HgCdTe2 (Pnma) was studied in r2SCAN+rVV10, where its elastic constant (C11) equals 26.6 GPa, its elastic constant (C12) equals 10.3 GPa, its elastic constant (C13) equals 20.0 GPa, its elastic constant (C22) equals 42.7 GPa, its elastic constant (C23) equals 12.9 GPa and its elastic constant (C33) equals 34.9 GPa.
Within r2SCAN meta-GGA, Gd2RuOsP2O2 (P-4m2) is found to have a largest spin moment within a sphere of 6.85 μB, a mean spin splitting in the top 1 eV of filled states of 0.003 eV, a mean spin splitting in the bottom 1 eV of empty states of 0.009 eV and a best other order less best altermagnet of 0.7 meV per magnetic atom.